compound & symmetry & method & remark & formation enthalpy [eV/atom] & measured \\
\hline
PtVSr$_{2}$O$_{6}$ & #225 & DFT-HSE06 & doubtful: it includes the strain energy of another functional's geometry & -2.13 & - \\
SnMgSe$_{2}$ & #129 & DFT-r2SCAN & - & -0.88 & - \\
P$_{2}$O$_{3}$ & #160 & MACE-MPA-0 (machine-learned potential) & doubtful: it includes the strain energy of another functional's geometry & -1.68 & P4O6 (monoclinic, P21/m): formation enthalpy = -1640 kJ/mol, or -1.7 eV/atom (298 K) \\
MgPbMn$_{2}$Te$_{4}$ & No. 160 & DFT-HSE06 & not the ground state & -0.66 & - \\
SnGe4Si7 & P3m1 & PET-OMat-S (machine-learned potential) & - & 0.07 & - \\
Bi$_{2}$AgAu$_{2}$Ni$_{3}$ & #38 & OFR2 & doubtful: it includes the strain energy of another functional's geometry & 0.24 & - \\
FePt4Ni2Pd & Pm & SevenNet-0 (machine-learned potential) & - & -0.07 & - \\
GeSiC & I-4m2 & LAK & doubtful: it includes the strain energy of another functional's geometry & 0.39 & - \\